Calculated properties

C49 TiSi2 in Cmcm, neutral Ti vacancy, 30-atom cell; GGA-PBEsol; density of states within about 0.4 eV of the Fermi energy: 0.287 states/eV per atom
CaCu5-type LaCu₅ in P6/mmm; DFT-LDA; density of states within about 0.4 eV of the Fermi energy: 0.600 states/eV per atom
Pt₃Zn₃Ge₂ in Pm, Mg incorporated on the Zn sublattice (next to 5 Pt and 1 Zn), sublattice concentration 1/12; GGA-PBE; density of states within about 0.4 eV of the Fermi energy: 0.318 states/eV per atom
Ni5Te8 in P-3m1; GGA-PBEsol; density of states within about 0.4 eV of the Fermi energy: 0.605 states/eV per atom
Ti₂GaAl in Cmmm, neutral vacant Ga site, supercell size: 32 atoms; GGA-PBE; density of states within about 0.4 eV of the Fermi energy: 0.884 states/eV per atom
TiTaSi2 in R-3m, neutral Si vacancy, 28-atom cell; GGA-PBE; density of states within about 0.4 eV of the Fermi energy: 0.504 states/eV per atom
Mo3IrO8 in P2/m; GGA-PBEsol (remark: doubtful: two programs disagree under PBEsol); density of states within about 0.4 eV of the Fermi energy: 0.496 states/eV per atom; DOS spin polarization near EF: 49.74 %; maximum spin magnetic moment on a single atom: 1.667 Bohr magnetons
fcc titanium, substitutional Ta, sublattice concentration 1/27; GGA-PBE; density of states within about 0.4 eV of the Fermi energy: 1.689 states/eV per atom